monoclinic Na2Al2SeS3 (No. 5) by PBEsol → mean distance from the Na site to its 4 nearest neighbours 2.806 Å
monoclinic Na2AgAsSeS3 (No. 8) by PBEsol → mean distance from the Na site to its 4 nearest neighbours 2.840 Å
monoclinic NaCd2InS4 (No. 8) by r2SCAN → mean distance from the Na site to its 4 nearest neighbours 2.649 Å